With r2SCAN, we obtain for N at an interstitial site (N_{i}) in Os (space group #194) (under 1 bar of N2, if no compound forms) (remark: this method missed its lab check on heats of solution) a base-10 logarithm of the solid solubility of nitrogen at 100 °C in atoms per matrix atom of -49.2, a base-10 logarithm of the solid solubility of nitrogen at 400 °C in atoms per matrix atom of -29.3 and a base-10 logarithm of the solid solubility of nitrogen at 800 °C in atoms per matrix atom of -20.1.
With PBEsol, we obtain for a kink in the step along [1-11] on the (110) surface of NiAl (space group Pm-3m) (unreconstructed, from the vicinal (6 5 -2) surface with kinks 8.3 Å apart and terraces 7.7 Å wide, the sort of kink that has 0.5 fewer Al atoms than the crystal and its terraces would have) (remark: not checked against measurements; not converged with the slab's thickness or the k-mesh; negative in at least one functional, perhaps from numerical error or the kinks' interaction; depends on the convention for the step's length, here its perpendicular projection) an E_f(kink) with each chemical potential halfway between its elemental limits of 419 meV.
With ωB97M-V/SMD//B3LYP-D4, we obtain for the first intermediate in the aqueous cleavage of the Si-As bond of SiH2(OH)-AsH2 (a cluster model of arsenic-doped silicon) by HF with H3O⁺ (3 further explicit waters, etchant at 1 mol/L, its parts already together, associative path; at this point: adduct) a Si–As(leaving group) Wiberg bond index of 0.96, an IAO net charge q(Si) of the central atom of 1.02 e, an IAO partial charge of the leaving arsenic atom of -0.09 e and a WBI of the newly formed Si–F bond of 0.52.
With r2SCAN, we obtain for W on Ga's site near the interface of amorphous Al2O3 on β-Ga2O3(-201) (2.3 Å into the β-Ga2O3 from interface 1) (remark: one site in one model) an E(+3/+2) − E_V(β-Ga2O3) of 1.87 eV and an E(+2/+1) − E_V(β-Ga2O3) of 2.34 eV.
Calculations on a single Ag adatom on graphene with its in-plane lattice constant expanded by 1.5% in both directions with transition-state theory on PBEsol (remark: the same calculation in r2SCAN+rVV10 missed its lab check on barriers; the prefactor is assumed, and may be tenfold off; only a scale, as the barrier is under 3 kT) yield a jump rate per path along the easiest diffusion direction at 25 °C of 4.2e+12 s⁻¹, a jump rate per path along the easiest diffusion direction at 100 °C of 5.7e+12 s⁻¹, a jump rate per path along the easiest diffusion direction at 250 °C of 8.7e+12 s⁻¹ and a jump rate per path along the easiest diffusion direction at 400 °C of 1.2e+13 s⁻¹.
With HSE06, we obtain for Hf-site Ag (AgHf) in monoclinic HfO2 (space group #14) (charge 0, spin 1/2, about C1 symmetry, nucleus: O with 3 Hf at 2.06 to 2.16 Å and 1 O at 2.36 Å, 2.36 Å from the atom with the most spin) a Fermi contact hyperfine coupling a_iso of ¹⁷O of -35.1 MHz, an anisotropic ¹⁷O hyperfine coupling constant b (A∥ = a + 2b) of -30.2 MHz, a ¹⁷O quadrupolar coupling constant C_Q of -2.33 MHz, an asymmetry parameter η of 0.46, an atomic spin population (Voronoi partitioning) of 0.178 electrons and a spin-up minus spin-down s occupation in the atom's PAW sphere of 0.006 electrons.
With r2SCAN, we obtain for an oxygen divacancy (VO–VO) in HfZrO4 (space group #7) (on the O site with 2 Hf + 1 Zr neighbours at a mean 2.11 Å and the O site with 2 Hf + 2 Zr neighbours at a mean 2.19 Å, net spin 0 μB at charge +2 and 1 μB at charge +1) (remark: a lower electronic state was found; such barriers missed their lab check, and real ones can be far lower) a nonradiative electron capture barrier in the Marcus approximation, charge state +2 before capture of 0.02 eV.
With r2SCAN+rVV10, we obtain for a shorted Pt(110)/t-ZrO2(100) (P42/nmc)/Pt(110) capacitor (8 cation planes thick, clamped to the polar phase's lattice, pseudocubic indices, fourfold axis in the plane along the polar phase's long axis, fcc Pt strained to fit the film, abrupt single-domain model, at the wider of its two interfaces) (remark: not checked against measurements; the electrode is strained by up to 5.3%; an electrode reconstructed) an area-normalised count of contacts from film oxygen to electrode platinum of 7.5 per nm², a minimum d(O–Pt) across the interface (film O, electrode Pt) of 2.03 angstrom, an average O(film)–Pt(electrode) contact distance of 2.06 angstrom, an area-normalised count of contacts from film zirconium to electrode platinum of 15.0 per nm², a minimum d(Zr–Pt) across the interface (film Zr, electrode Pt) of 2.77 angstrom and an average Zr(film)–Pt(electrode) contact distance of 3.13 angstrom.
Calculations on a Zn atom (bonded to 4 O at 1.95 to 2.11 Å) in amorphous oxide of In and Zn in the atomic ratio 1:5 (defect-free, quenched sample 6) with r2SCAN with semicore states (remark: such values missed their lab check; a learned potential made the glass) yield a ⁶⁷Zn NQCC (C_Q) of 38.2 MHz.
Calculations on an O atom (bonded to 3 Ga at 1.80 to 2.18 Å) in a-In–Ga–Zn–O with cation ratio In:Ga:Zn = 1:4:1 (defect-free, quenched sample 7) with LAK on r2SCAN geometries (remark: such values missed their lab check; a learned potential made the glass) yield a ¹⁷O quadrupolar coupling constant C_Q of 5.02 MHz.
Calculations on the second transition state in the aqueous cleavage of the Si-Ge bond of SiH2(OH)-GeH3 (a cluster model of SiGe) by F⁻ with NH4⁺ (3 further explicit waters, etchant at 1 mol/L, its parts already together, associative path; at this point: Si-Ge breaks) with ωB97M-V/SMD//B3LYP-D4 yield a Si–Ge(leaving group) Wiberg bond index of 0.22, an IAO net charge q(Si) of the central atom of 1.37 e and an IAO partial charge of the leaving germanium atom of -0.34 e.
With ωB97M-V/SMD//B3LYP-D4, we obtain for the reaction of Si(NHSiH3)(OH)2-NHSiH3 (cluster model of silicon nitride) with HO2⁻ in water that cleaves the Si-N bond of the cluster while leaving the O-O bond of HO2⁻ intact (3 further explicit waters, etchant at 1 mol/L, associative path) (remark: this method missed its lab check) an electronic energy of the exit-channel complex relative to the separated-reactant asymptote of -86.5 kJ mol⁻¹.
With r2SCAN, we obtain for the IrAl3(0001) surface (space group #194) (Na3As-type structure, 15.5 Å slab, with a stepped cut in a cell of 8.53 × 8.53 Å at 60°, on one of the slab's two faces, for the Al atom 1.04 Å below the outermost atom) (remark: r2SCAN probably overstates the clean faces' magnetism; may depend on the slab's thickness) a Bader effective charge Q of 0.70 e and a nearest-neighbor Al-Al distance of 2.656 angstrom.
Calculations on Ru at an interstitial site (Ru_{i}) in Zn4SeS3 (space group #215) (an ordered alloy, in the growth that favours it most, with chemical potentials relative to the elements of 0 eV for Ru) with r2SCAN with HSE06 band edges (remark: a lower state may be missing; the defect may not keep this charge in a larger cell; not checked against measurements) yield a ΔE_f(q = -2) with the Fermi energy at the VBM of 9.84 eV.
Calculations on an O atom (of a hydroxyl; neighbours Zn at 2.09 Å (which has 5 O), In at 2.15 Å (5 O), In at 2.16 Å (5 O); H at 0.995 Å; 0.99 Å from the defect) at interstitial H (charge -1; as a hydroxyl; nearest metals Zn at 2.2 Å, Zn at 2.5 Å, Zn at 2.6 Å, In at 2.8 Å and In at 2.9 Å) in amorphous In-Zn oxide (In:Zn = 1:2) with HSE06 ΔSCF on r2SCAN geometries (remark: a learned potential made the glass; it may ionize in a larger cell; metals trap two of the electrons, and in HSE06 such forms are almost never as stable as charge +1; without the cell's charged background, about 0.2 eV higher per unit of positive charge) yield an O 1s core-level shift (CLS) from the mean O binding energy in the pristine film of 0.97 eV.
Calculations on the reaction HBr(g) → HBr(surface, split or whole) on TiO2(001) (anatase, initially bare) after HBr adsorption to a surface coverage of 7.0 per square nanometer (1.28 nm² cell) with r2SCAN+rVV10 (remark: not checked against measurements; a rebuilt layer, which a real surface needn't reach; the starting surface has a lower form) yield a coverage-averaged reaction energy, 0 → this coverage of -1.29 eV and a mean energy change of the reaction on going from 5.5 nm⁻² to this coverage of -0.30 eV.